Computed values

* amorphous InGaZnO$_4$ (a-InGaZnO$_4$), O atom (bonded to 1 Ga and 3 Zn; 3.55 Å from the defect) at an O vacancy (charge +2; the missing O was bonded to 1 In, 1 Ga and 2 Zn; nearest metals Ga at 2.0 Å, Zn at 2.1 Å, Zn at 2.2 Å, In at 2.4 Å and Ga at 3.5 Å): r2SCAN meta-GGA (remark: not checked against measurements; a learned potential made the glass; without the cell's charged background, about 0.2 eV higher per unit of positive charge; with the core hole its sign may differ) O 1s XPS binding energy shift (initial-state approximation) referenced to the mean of all O sites in the defect-free film 0.11 eV, initial-state chemical shift of the O 1s XPS binding energy from the same atom's defect-free value 0.13 eV